Computed values

A Ga atom (bonded to 4 O; 2.12 Å from the defect) at an O vacancy (charge +2; the missing O was bonded to 2 In, 1 Ga and 1 Zn; nearest metals Ga at 2.1 Å, In at 2.2 Å, In at 2.7 Å, Zn at 2.9 Å and Ga at 3.1 Å) in reduced-density amorphous InGaZnO4 (ρ = 4.75 g cm⁻³) was studied in DFT-r2SCAN (remark: such values missed their lab check; a learned potential made the glass; includes a lasting rearrangement of the glass), where its gallium-71 quadrupolar coupling C_Q equals 17.7 MHz and its ηQ equals 0.35.